PBEsol+DMFT run on Fe4Pt3Pd (No. 2) finished: largest lasting magnetic moment of any d shell in the paramagnetic regime = 2.738 μB, largest equal-time local magnetic moment of any d shell = 2.914 μB
PBEsol+DMFT run on Ti2PtSi2 (No. 127) finished: largest lasting magnetic moment of any d shell in the paramagnetic regime = 0.178 μB, largest equal-time local magnetic moment of any d shell = 1.649 μB, quasiparticle mass enhancement = 1.189
PBEsol+DMFT run on TiPtS3Te (No. 8) finished: largest lasting magnetic moment of any d shell in the paramagnetic regime = 0.029 μB, largest equal-time local magnetic moment of any d shell = 1.474 μB
PBEsol+DMFT run on Co3C2Se2O10 (No. 12) finished: largest lasting magnetic moment of any d shell in the paramagnetic regime = 2.885 μB, largest equal-time local magnetic moment of any d shell = 2.907 μB
PBEsol+DMFT run on MnIr2Ni6 (P-1), (001) surface, 5.4 Å film (remark: not the ground state) finished: largest lasting magnetic moment of any d shell in the paramagnetic regime = 3.352 μB, largest equal-time local magnetic moment of any d shell = 3.560 μB
PBEsol+DMFT run on Sr2NiAuN (P4/mmm), neutral N vacancy, 30-atom cell finished: largest lasting magnetic moment of any d shell in the paramagnetic regime = 0.020 μB, largest equal-time local magnetic moment of any d shell = 0.650 μB
PBEsol+DMFT run on MoCo3Ni4 (I4/mmm) finished: largest lasting magnetic moment of any d shell in the paramagnetic regime = 1.151 μB, largest equal-time local magnetic moment of any d shell = 1.778 μB, quasiparticle mass enhancement = 2.583
PBEsol+DMFT run on Mg2CrMn3S8 (No. 166), neutral vacant sulfur site (next to 1 Cr, 1 Mg and 2 Mn), 28-atom cell finished: largest lasting magnetic moment of any d shell in the paramagnetic regime = 3.958 μB, largest equal-time local magnetic moment of any d shell = 4.072 μB
PBEsol+DMFT run on Pd3In (Pm-3m) finished: largest lasting magnetic moment of any d shell in the paramagnetic regime = 0.032 μB, largest equal-time local magnetic moment of any d shell = 0.672 μB
PBEsol+DMFT run on La2Ni3MnGe4 (P-4m2), Al substituting for Ge (site 1 of 3), 1 in 16 finished: largest lasting magnetic moment of any d shell in the paramagnetic regime = 3.236 μB, largest equal-time local magnetic moment of any d shell = 3.463 μB
PBEsol+DMFT run on Ti8C5O3 (No. 166) finished: largest lasting magnetic moment of any d shell in the paramagnetic regime = 0.075 μB, largest equal-time local magnetic moment of any d shell = 1.510 μB
PBEsol+DMFT run on NaPbIrH6 (No. 216), manganese atom occupying an iridium lattice site, 1 in 4 finished: largest lasting magnetic moment of any d shell in the paramagnetic regime = 2.171 μB, largest equal-time local magnetic moment of any d shell = 2.500 μB
PBEsol+DMFT run on TaNbW2 (P4mm) finished: largest lasting magnetic moment of any d shell in the paramagnetic regime = 0.041 μB, largest equal-time local magnetic moment of any d shell = 1.716 μB, quasiparticle mass enhancement = 1.026
PBEsol+DMFT run on cubic BaMoO3, calcium atom occupying a molybdenum lattice site, 1 in 8 finished: largest lasting magnetic moment of any d shell in the paramagnetic regime = 1.149 μB, largest equal-time local magnetic moment of any d shell = 1.987 μB
PBEsol+DMFT run on Ba3Fe2InO9 (No. 164), neutral vacant barium site (site 1 of 2), 30-atom cell finished: largest lasting magnetic moment of any d shell in the paramagnetic regime = 3.125 μB, largest equal-time local magnetic moment of any d shell = 3.361 μB
PBEsol+DMFT run on BaMnP2S8 (No. 147) finished: largest lasting magnetic moment of any d shell in the paramagnetic regime = 3.288 μB, largest equal-time local magnetic moment of any d shell = 3.508 μB